According to PBE, Si-site Ge (site 4 of 4) in ordered Hf0.25Ti0.75Si (Pm, #6) (12.5% Ge doping) has a lattice constant a of 5.102 Å, a lattice constant b of 3.695 Å, a lattice constant c of 6.674 Å, a mean distance from the doped site to its 9 nearest neighbours of 2.656 Å and a change in volume per atom of 0.998 %.

According to PBE, the (11-20) surface of Al4PBi2Sb (P3m1) (6.5 Å film) has a surface energy of 0.4 J/m2.